First-principles data

Calculations on the reaction aniline → NHPh* + H* (by N-H scission, opening one of the surface's Si-O bonds) on α-cristobalite SiO2(101) with 4.9 Cl per nm² (1.63 nm² cell) with r2SCAN+rVV10 (remark: not checked against measurements) yield a reaction energy (from the separated reactants to the adsorbed products) of 0.72 eV.